Computed values

Measurements on unstrained PbO (orthorhombic, Pbcm) find a band gap of 2.7 eV (indirect). At the DD-RSH-CAM level, beta-PbO (ε_[010] = +1%, uniaxial) shows a calculated band gap Eg of 3.28 eV.
At the LDA level, Mo3VSe4Te4 (Pm, #6) (ε_[010] = -4.5%, uniaxial) shows a density of states within about 0.4 eV of the Fermi energy of 0.402 states/eV per atom.
According to HSE06, Ca2SnTe3 (P-3m1, #164) has a calculated lowest direct bandgap of 1.772 eV, a directionally averaged hole effective mass (harmonic mean) of 0.374 mₑ, a GH of 25.07 GPa, an E_Hill of 62.36 GPa, a C11 of 71.04 GPa and a C12 of 20.39 GPa.
At the PBEsol level, Co2NiIrAl4 (Pmm2, #25) shows a formation energy of -0.68 eV per atom.
According to PBEsol, HfTiNi2Si2 (R3m, #160) has an electron band mass of 0.72 mₑ.
At the PET-OMat-S (machine-learned potential) level, TaNbW6 (Cmmm) shows a GH of 104.6 GPa, an E_Hill of 277.3 GPa, a νH of 0.326, a longitudinal sound velocity vl (polycrystalline) of 4.849 km/s, a S-wave velocity of the polycrystalline material of 2.466 km/s and a Debye characteristic temperature from elastic data of 322.4 K.
At the HSE06+D3 level, Y2H2BrI3 (P-3m1) (P-3m1 order with 20% unlike pairs) shows a cell volume per atom of 25.9 Å^3/atom.
According to vdW-DF3-opt2, CaZrN2 (R-3m, #166) has a formation energy of -1.78 eV per atom.